[PBEsol on HSE06 geometries] alpha-quartz SiO2 (P3221), As on Si's site next to interstitial H, charge +1, spin 1/2, about C1 symmetry, nucleus: O with 1 Si at 1.66 Å and 1 As at 1.71 Å, 1.71 Å from the atom with the most spin (remark: this charge is never the stable one): ¹⁷O isotropic hyperfine coupling constant = -37.6 MHz, anisotropic part b of the ¹⁷O hyperfine interaction (A∥ = a_iso + 2b) = -19.5 MHz, nuclear quadrupole coupling constant of ¹⁷O = -7.52 MHz, integrated spin magnetization in the atom's Voronoi volume = 0.110 electrons
[PBE0-D3(BJ)] gas-phase reaction [TaEt5]2 → 2 TaEt5 (remark: not checked against measurements; the dimer is a loose pair): ΔH_diss(298 K) = 12.0 kJ/mol, entropy change of the reaction at 298 K and 1 bar = 139 J/(mol K)
[r2SCAN+rVV10] polar Pca2₁ ZrO₂ containing Ca on 3.12% of cation sites together with compensating O-site vacancies on 1.56% of O sites, (001) film at -3% biaxial strain, one quasi-random Zr31CaO63 cell, uniform polarization reversal through the tetragonal structure: anion switching displacement relative to the cations (mean) = 0.574 angstrom, anion effective charge Z_eff averaged over its displacement = -2.08 e
[PBEsol] Cu(111) under 3% of biaxial tension: E_vac − EF = 4.8 eV
[HSE06 ΔSCF on r2SCAN geometries] baddeleyite (zirconia), Bi-for-Zr substitution (Bi_Zr), charge +1, atom: O with 1 Bi at 2.14 Å and 3 Zr at 2.21 to 2.31 Å, 2.1 Å from the defect (remark: such values missed their lab check): O 1s core-level shift relative to the same site in the perfect crystal = 0.46 eV, O 1s binding energy minus its site-averaged value in the defect-free lattice = 0.71 eV
[harmonic transition-state theory on RPBE//rev-vdW-DF2] Si₃H₈* dissociation to SiH₃SiHSiH₃* + H* on Si-terminated IrSi(011) (cell axes ordered b < a < c) (remark: an adsorbate has partly split; it probably has a faster way to split; no saddle was found on the path): log10 of the reverse rate constant in s⁻¹ at 300 °C, per site at unit coverages = -1.7
[LC-ωPBE-D3(BJ)/SMD//B3LYP-D4] aqueous cleavage of the Si-Cl bond of Si(SiH3)3-Cl (a cluster model of silicon after a halogen's etch) by HO2⁻ (keeping its O-O bond), 3 further explicit waters, etchant at 1 mol/L, associative path (remark: this method missed its lab check; rough, as its top isn't a saddle): Δ‡G at 25 °C (greatest increase from the reactants or any preceding local minimum) = 40.5 kJ/mol, log10 of the pseudo-first-order Eyring rate constant per bond in s⁻¹ at 25 °C and 1 mol/L etchant = 5.7
[ωB97X-D3(BJ)] gaseous AlCl(NH2)2⁻, doublet, anion of: diamidochloroaluminium (remark: the ion is at best metastable): Al–Cl separation = 2.247 angstrom, distance from the aluminum centre to a ligand nitrogen atom = 1.842 angstrom, smallest ∠(Cl–Al–N) = 103 degrees, largest ∠Cl–Al–N = 115 degrees, N–Al–N valence angle = 109 degrees
[r2SCAN+rVV10] rock salt ZnO with Li on 4.17% of the cation sites and Ga on 4.17% of the cation sites, stress-free, one quasi-random Zn44Li2Ga2O48 cell: V per cation = 19.13 Å³
[transition-state theory on r2SCAN+rVV10] PSG with a 1:8 P:Si atomic ratio (modeled as Si₃₂P₄O₇₄), reaction P=O + NH3 → P(NH2)-OH of one molecule with one P=O bond, at one 1.46 Å bond picked as typical, with the attacked P bonded to O at 1.46, O at 1.55, O at 1.57 and O at 1.57 Å, and the double bond's O to 1 P (remark: not checked against measurements; the glass is a bond-switching model; other bonds change too; no tunnelling or back reaction): reaction rate per bond at 400 °C in equilibrium with a gas reservoir at 1 bar (log10 of the value in s⁻¹) = -5.6, reaction rate per bond at 900 °C in equilibrium with a gas reservoir at 1 bar (log10 of the value in s⁻¹) = -0.9
[LDA on r2SCAN geometries] hexagonal Ru (ruthenium) (P6₃/mmc), (0001) lamella of four cubic-stacked layers, both faces together (remark: not checked against measurements): fault energy per unit area = 1361 mJ/m²
[rev-vdW-DF2] Al₂O₃(0001) (α phase, clean surface), ordered monolayer of the phosphonic acid C11H25O4P (R-PO(OH)2 → RPO3H* + H*, R = 11-hydroxyundecyl, H* on a surface anion), 3.41 molecules per nm², 2 per cell (remark: this kind of calculation missed its lab check; such tilts were far too large; protons moved, so the layer isn't quite the equation's product; includes a rearrangement of the surface): mean polar angle of the tail axes w.r.t. the surface normal = 53.5 degrees
[rev-vdW-DF2] Sc_Ni in NiAl(110) (Al/Ni-terminated, site depth 2.1 Å) (remark: this method missed its lab check on pure metals): Sc-on-Ni substitutional formation energy E_form with chemical potentials from the elemental solids (Ni ferromagnetic) = 1.40 eV, ΔE_seg (this site minus the equivalent site at 4.2 Å depth) = -0.48 eV
[HSE06] diamond cubic silicon (Fd-3m), vacancy–H defect pair (V_Si–Hᵢ), charge -1, spin 1, about C3v symmetry, nucleus: Si with 4 Si at 2.36 to 2.37 Å, 3.98 Å from the atom with the most spin, mean of 6 alike (remark: the ground state is unsure): integrated spin magnetization in the atom's Voronoi volume = 0.032 electrons, spin-up minus spin-down s occupation in the atom's PAW sphere = 0.003 electrons, p-orbital spin population in the atom's PAW sphere = 0.011 electrons, d-projected spin magnetization within the atom's PAW sphere = 0.001 electrons
[r2SCAN+rVV10] Si₂₈B₂₄N₅₄C₈H₁₀ model of amorphous SiBCN with 8 at.% hydrogen, reaction B-C + HF → B-F + H-C of one molecule with one B-C bond, at one 1.61 Å bond picked as typical, with the attacked B bonded to 2 N and 1 C, and the leaving C to 1 B and 3 Si at angles of 102°, 110° and 132° to the bond (remark: the glass is a bond-switching model; this glass's gap and easiest reactions may be those of defects): ΔZPE of the pre-reaction complex (vs. free molecule + bare glass) = 0.07 eV, change in zero-point energy from the isolated gas molecule and empty glass to the transition state = -0.05 eV, reaction-energy zero-point correction ΔZPE (free gas and pristine glass as reference) = 0.12 eV
[HSE06 on r2SCAN geometries] amorphous InGaZnO4 (cooled at 3 K/ps), O atom (bonded to 2 In and 1 Ga; 2.86 Å from the defect) at interstitial H (charge -1; as H on metal; nearest metals In at 1.8 Å, Ga at 2.7 Å, Zn at 2.9 Å, Ga at 2.9 Å and In at 2.9 Å) (remark: such values missed their lab check; a learned potential made the glass; usually not the lowest form at this charge; includes a lasting rearrangement of the glass): NQCC C_Q for ¹⁷O = 5.36 MHz
[rev-vdW-DF2] clean monoclinic WO₃(001), ordered monolayer of the thiol C12H26S (R-SH → RS* + H*, R = dodecyl, H* on a surface anion), 1.84 molecules per nm², 1 per cell (remark: not checked against measurements; protons moved, so the layer isn't quite the equation's product): grafting energy per molecule from the vapour onto the ungrafted surface (favourable when negative) = -1.75 eV, area-normalized reaction energy with respect to the uncoated substrate and the vapor (negative values favorable) = -3.2 eV/nm²
[r2SCAN] non-crystalline In–Ga–Zn oxide with [In]:[Ga]:[Zn] = 1:1:4, O atom (bonded to 1 In, 1 Ga and 2 Zn; 3.00 Å from the defect) at an O vacancy (charge +2; the missing O was bonded to 1 In and 3 Zn; nearest metals In at 1.6 Å, Zn at 2.5 Å, Zn at 2.5 Å, Zn at 2.7 Å and Ga at 3.0 Å) (remark: such values missed their lab check; a learned potential made the glass): NQCC C_Q for ¹⁷O = -2.89 MHz, electric field gradient asymmetry parameter = 0.27
[HSE06] monoclinic HfO2 (P21/c), Au on Hf's site, net spin 1 μB at charge +2 and 0 μB at charge +1 (remark: the host also self-traps holes; such barriers missed their lab check, and real ones can be far lower): Eb,p (classical, CC diagram, q = +1 before capture) = 0.15 eV
[ωB97M-V//ωB97X-D3(BJ)] oxidative addition PtCl₂(CO)(g) + CH₃CH₂I(g) → Pt(C₂H₅)Cl₂I(CO)(g) (remark: this method missed its lab check on transition metals' reaction enthalpies): enthalpy change of the reaction at 298 K = -66.3 kJ/mol, ΔG of reaction at 100 °C and 1 bar = -0.7 kJ/mol, ΔG of reaction at 200 °C and 1 bar = 17.3 kJ/mol, ΔG of reaction at 300 °C and 1 bar = 35.0 kJ/mol, ΔG of reaction at 400 °C and 1 bar = 52.6 kJ/mol
[detailed balance with unit sticking on rev-vdW-DF2] C₂H₂(ads) on Mo(321) (remark: this method missed its lab check on binding energies): log10 k_des (s⁻¹) at 200 °C = -23.5, log10 k_des (s⁻¹) at 300 °C = -16.4, log10 k_des (s⁻¹) at 400 °C = -11.5
[LAK + Landauer transport] interstitial nitrogen impurity at the [001]-axis Σ5 (210) symmetric tilt boundary in Cu3Au-type Al₃Sc, 0.89 solute atoms per nm² (remark: the same calculation in r2SCAN missed its lab check on pure metals' clean boundaries; may not be converged): increase in resistance-area product over the clean boundary = 0.050 fΩ m², specific resistance (resistance × area) = 1.61 fΩ m², electron reflection coefficient R (mean) = 48.0 %, Landauer–Büttiker conductance per unit area = 0.2987 ×10¹⁵ S/m²
[transition-state theory on optB88-vdW//r2SCAN+rVV10 (no better than guessing on published processes)] clean Mo(110) compared with amorphous TiO₂ with an OH density of 4.1 nm⁻², initial uptake of MoCl5 after the inhibitor butylphosphonic acid (100 Pa; a full layer wherever it stays), precursor at 10 Pa (remark: r2SCAN+rVV10 missed its lab check on sticking probabilities; first steps on ideal surfaces, not a film's selectivity; one patch of a glass that a learned potential made; the limits are for a further step that takes 1 s or no time; this approach missed its lab check on selectivity): log10 uptake-rate ratio, Mo(110) over TiO₂, at 250 °C (lower bound) = -34.9, upper limit of log10(R_Mo(110)/R_TiO₂) for uptake at 250 °C = 4.0
[r2SCAN+rVV10] AlN(0001), with NH2 on three in four of the top Al atoms and NH3 on the rest, after replacing 9.0 NH2 per nm² by Br, 1.00 nm² cell (remark: a rebuilt layer, which a real surface needn't reach; from a provisional projection; the polar slab has an unscreened field): mean ICOHP per Br-Al bond, added Br with 1 Al neighbors = -6.07 eV, ⟨ICOBI⟩(Br–Al), added Br, CN_Al = 1 = 0.81